chalcopyrite ZnGeAs2 (space group I-42d), Sn substituting for Ge, 1 in 8 by HSE06 -> theoretical largest spacing between adjacent energy levels near the Fermi level 0.974 eV, theoretical ε(lowest unoccupied) − ε(highest occupied) 0.974 eV [measured: undoped ZnGeAs2 (chalcopyrite, I-42d): band gap = 1.15 eV (300 K)]
AlSb (space group F-43m), Fe substituting for Al, 1 in 27 by HSE06 (remark: doubtful) -> theoretical largest spacing between adjacent energy levels near the Fermi level 0.741 eV, theoretical ε(lowest unoccupied) − ε(highest occupied) 0.741 eV [measured: undoped AlSb (F-43m): band gap = 1.6 eV (300 K)]
trigonal LiAcSbH (space group P3m1) by SOGGA11 -> theoretical largest spacing between adjacent energy levels near the Fermi level 1.655 eV, theoretical ε(lowest unoccupied) − ε(highest occupied) 1.655 eV
2H-MoS2 (space group P63/mmc) by HSE06+D3(BJ) -> theoretical largest spacing between adjacent energy levels near the Fermi level 1.473 eV, theoretical ε(lowest unoccupied) − ε(highest occupied) 1.473 eV